Simulation summary

Formula; Symmetry; System; Theory; Remark; Result
AlBAs2; P-4m2; -; PBEsol; -; "lowest optical phonon at the zone centre (negative if imaginary) 116.1 cm⁻¹; mean lattice thermal conductivity at 300 K 74.81 W/(m K); lattice thermal conductivity across the c axis at 300 K 79.57 W/(m K); lattice thermal conductivity along the c axis at 300 K 65.28 W/(m K); mean lattice thermal conductivity at 300 K with a single isotope of each element 75.87 W/(m K)"
gamma-CuTi-type TiAg; -; -; PBEsol; doubtful; mean Fermi velocity 3.969 10⁵ m/s
SrMgAg5; I-4m2; -; r²SCAN; -; formation energy -0.20 eV per atom
YZr2N3; I4/mmm; -1% biaxial strain in the (001) plane; r²SCAN; -; "density of states within about 0.2 eV of the Fermi level 0.252 states/eV per atom; energy relative to the unstrained cell 4.448 meV/atom; mean in-plane stress, positive in tension -5.623 GPa"